DFT results

crystal	space group	case	theory	remark	formation enthalpy [eV/atom]	measured
In4AlGaSb6	P3m1, #156	(1+1) SL	r2SCAN	doubtful: it includes the strain energy of another functional's geometry	-0.2	-
chalcopyrite AgInSe2	-	-	PBE	doubtful: it includes the strain energy of another functional's geometry	-0.4	formation enthalpy -241.8 kJ/mol
SnSiO4	Pmn2_1, #31	-	PBEsol	-	-2.1	-
Pd2SiGe	Pmc2_1, #26	(1+1) SL	optB88-vdW	doubtful: it includes the strain energy of another functional's geometry	-0.4	-